DFT results

Task: estimate the GGA-PBEsol result for SrMgAu5 (space group I-4m2).
Answer: density of states within about 0.2 eV of the Fermi level 0.384 states/eV per atom, shear modulus (Hill average) 27.00 GPa, Young's modulus (Hill average) 74.41 GPa, elastic constant C11 137.0 GPa, elastic constant C12 97.22 GPa and elastic constant C13 66.56 GPa

Q: What does rev-vdW-DF2+SOC give for TaCo (space group Pm-3m) (on the lattice of VCo)?
A: The density of states within about 0.2 eV of the Fermi level is 1.318 states/eV per atom and the largest spin moment on one atom is 0.000 μB.

Task: estimate the HSE12s result for Sr2CaInO (space group P4/mmm, No. 123) (remark: doubtful).
Answer: density of states within about 0.2 eV of the Fermi level 0.333 states/eV per atom

Task: estimate the r²SCAN+D3(BJ) result for Be2PbS3 (space group P-3m1, No. 164).
Answer: density of states within about 0.2 eV of the Fermi level 0.076 states/eV per atom